Simulation summary

Q: What does the Boltzmann equation for a metal (r2SCAN, scaled by Ziman's formula, with PBEsol's spin-orbit correction) give for Th2Ga4Al3 (Cmce)?
A: The ρ_ph(77 K) from Ziman's formula (r2SCAN, with any SOC correction) is 5.68 uOhm cm.

Q: What does the Boltzmann equation for a metal (r2SCAN, scaled by Ziman's formula, with PBEsol's spin-orbit correction) give for Hf3ZrC4 (Pm-3m)?
A: The ρ_ph(77 K) from Ziman's formula (r2SCAN, with any SOC correction) is 1.14 uOhm cm.

Q: What does the Boltzmann equation for a metal (r2SCAN, scaled by Ziman's formula, with PBEsol's spin-orbit correction) give for TaMo7 (P4/mmm)?
A: The ρ_ph(77 K) from Ziman's formula (r2SCAN, with any SOC correction) is 0.79 uOhm cm.

Task: estimate the the Boltzmann equation for a metal (r2SCAN, scaled by Ziman's formula, with PBEsol's spin-orbit correction) result for Hf4NbN4 (I4/m).
Answer: ρ_ph(77 K) from Ziman's formula (r2SCAN, with any SOC correction) 4.70 uOhm cm

Q: What does the Boltzmann equation for a metal (r2SCAN, scaled by Ziman's formula, with PBEsol's spin-orbit correction) give for TaZn2Ga (P4/mmm)?
A: The ρ_ph(77 K) from Ziman's formula (r2SCAN, with any SOC correction) is 1.06 uOhm cm.

Q: What does the Boltzmann equation for a metal (r2SCAN, scaled by Ziman's formula, with PBEsol's spin-orbit correction) give for NaHf3Te6 (P-3m1)?
A: The ρ_ph(77 K) from Ziman's formula (r2SCAN, with any SOC correction) is 33.13 uOhm cm.

Task: estimate the the Boltzmann equation for a metal (r2SCAN, scaled by Ziman's formula, with PBEsol's spin-orbit correction) result for Ca2YAu3 (Cmmm).
Answer: ρ_ph(77 K) from Ziman's formula (r2SCAN, with any SOC correction) 4.54 uOhm cm

Q: What does the Boltzmann equation for a metal (r2SCAN, scaled by Ziman's formula, with PBEsol's spin-orbit correction) give for Hf3BeN (Cmcm)?
A: The ρ_ph(77 K) from Ziman's formula (r2SCAN, with any SOC correction) is 8.75 uOhm cm.

Task: estimate the the Boltzmann equation for a metal (r2SCAN, scaled by Ziman's formula, with PBEsol's spin-orbit correction) result for SrAu4Zn6 (P-6m2).
Answer: ρ_ph(77 K) from Ziman's formula (r2SCAN, with any SOC correction) 5.08 uOhm cm

Q: What does the Boltzmann equation for a metal (r2SCAN, scaled by Ziman's formula, with PBEsol's spin-orbit correction) give for Ta4Mo3 (C2/m)?
A: The ρ_ph(77 K) from Ziman's formula (r2SCAN, with any SOC correction) is 1.49 uOhm cm.

Task: estimate the the Boltzmann equation for a metal (r2SCAN, scaled by Ziman's formula, with PBEsol's spin-orbit correction) result for Sc2SiTe (R-3m).
Answer: ρ_ph(77 K) from Ziman's formula (r2SCAN, with any SOC correction) 2.37 uOhm cm

Task: estimate the the Boltzmann equation for a metal (r2SCAN, scaled by Ziman's formula, with PBEsol's spin-orbit correction) result for Sc4Ir7Si6 (Im-3m).
Answer: ρ_ph(77 K) from Ziman's formula (r2SCAN, with any SOC correction) 8.14 uOhm cm